## amorphous InGaZnO4 of low density (5.53 g/cm³), O atom (bonded to 2 Ga and 1 Zn; 3.55 Å from the defect) at an O vacancy holding one H (charge -1; as H on metal; the missing O was bonded to 2 In, 1 Ga and 1 Zn; nearest metals Zn at 1.6 Å, In at 2.0 Å, In at 2.7 Å, Ga at 3.3 Å and Zn at 3.4 Å)
r²SCAN results
remark: such values missed their lab check; a learned potential made the glass; metals trap two of the electrons, and in HSE06 such forms are almost never as stable as charge +1; includes a lasting rearrangement of the glass
quadrupole coupling C_Q of ¹⁷O: 5.94 MHz
field-gradient asymmetry η: 0.34

## amorphous SiO2 with 4.1 OH per nm², band of the antisymmetric C-H stretch of CH3 bonded to O (4 modes per cell) at the reacting site after the step O-H* + SiPh(OMe)3 → O-SiPh(OMe)2* + MeOH, 1.5 nm² cell
rev-vdW-DF2 results
remark: not checked against measurements; one small patch, and a learned potential made the glass; the product may have lower forms
infrared intensity (per cell, field normal to the surface): 25 km/mol